First-principles data

1. α-cristobalite SiO2(101) with 4.9 single silanols per nm², etch step (*O)2(*S)SiF + HCl(g) → (*O)(*S)SiClF + *OH (HCl breaking the Si-O back bond; S in place of one of the site's O neighbours), 1.63 nm² cell: transition-state theory on ωB97M-V//r2SCAN+rVV10 (remark: r2SCAN+rVV10 missed its lab check on barriers) log10 of the rate of crossing the barrier in s⁻¹ (from the gas at 1 Torr, per free site, 25 °C) -19.7, log10 of the rate of crossing the barrier in s⁻¹ (from the gas at 1 Torr, per free site, 250 °C) -10.2, log10 of the rate of crossing the barrier in s⁻¹ (from the gas at 1 Torr, per free site, 600 °C) -5.1, log10 of the rate constant of crossing the barrier in s⁻¹ (from the adsorbed state, 25 °C) -13.6, log10 of the rate constant of crossing the barrier in s⁻¹ (from the adsorbed state, 250 °C) -2.6
2. biaxially strained (+1.5%) clean Si(001)-(2×1), reaction Ge2H6(g) → GeH3* + GeH3* (dissociative adsorption; the two halves go to facing atoms of two dimer rows) at whichever two nearby dimer atoms give the lowest path (bare Si and bare Si), 2.44 nm² simulation cell: transition-state theory on HSE06-D3(BJ)//r2SCAN+rVV10 (remark: r2SCAN+rVV10 missed its lab check on barriers; a barrierless path may exist; a spin crossing wasn't calculated; the path was followed in a higher electronic state) log10 of the rate of crossing the barrier in s⁻¹ (from the gas at 1 Torr, per free site, 400 °C) 3.5, log10 of the rate of crossing the barrier in s⁻¹ (from the gas at 1 Torr, per free site, 600 °C) 3.3, log10 of the rate of crossing the barrier in s⁻¹ (from the gas at 1 Torr, per free site, 800 °C) 3.2, log10 of the rate of crossing the barrier in s⁻¹ (from the gas at 1 Torr, per free site, 1000 °C) 3.1, log10 of the rate constant of crossing the barrier in s⁻¹ (from the adsorbed state, 400 °C) 9.8, log10 of the rate constant of crossing the barrier in s⁻¹ (from the adsorbed state, 600 °C) 10.4
3. H-covered Ge(111), reaction SnH4(g) + H* → SnH3* + H2(g) (exchange with a surface group; the two bonds swap partners) at a surface Ge atom, 1.25 nm² cell: transition-state theory on rev-vdW-DF2//r2SCAN+rVV10 (remark: not checked against measurements) log10 of the rate of crossing the barrier in s⁻¹ (from the gas at 1 Torr, per free site, 300 °C) -7.6, log10 of the rate of crossing the barrier in s⁻¹ (from the gas at 1 Torr, per free site, 400 °C) -5.9, log10 of the rate of crossing the barrier in s⁻¹ (from the gas at 1 Torr, per free site, 500 °C) -4.6
4. otherwise H-covered Si(001)-2×1, reaction SiH3Cl(g) → SiH3* + Cl* (dissociative adsorption) at the two atoms of one dimer (bare Ge and bare Ge), 2.36 nm² cell: transition-state theory on ωB97M-V//r2SCAN+rVV10 (remark: r2SCAN+rVV10 missed its lab check on barriers) log10 of the rate of crossing the barrier in s⁻¹ (from the gas at 1 Torr, per free site, 400 °C) 1.5, log10 of the rate of crossing the barrier in s⁻¹ (from the gas at 1 Torr, per free site, 600 °C) 1.7, log10 of the rate of crossing the barrier in s⁻¹ (from the gas at 1 Torr, per free site, 800 °C) 1.8, log10 of the rate of crossing the barrier in s⁻¹ (from the gas at 1 Torr, per free site, 1000 °C) 2.0, log10 of the rate constant of crossing the barrier in s⁻¹ (from the adsorbed state, 400 °C) 8.1, log10 of the rate constant of crossing the barrier in s⁻¹ (from the adsorbed state, 600 °C) 8.9